Simulation summary

DFT-r2SCAN predicts that SnNi<sub>14</sub>V (P4/mmm) has a V-site V<sub>zz</sub> of -1.30 ×10²¹ V/m², an asymmetry parameter η of the V EFG tensor of 0.00, a magnitude of the V quadrupole coupling constant of 1.63 MHz, a highest-frequency V NQR line of 0.350 MHz, a Sn-site V<sub>zz</sub> of 2.16 ×10²¹ V/m² and an asymmetry parameter η of the Sn EFG tensor of 0.00.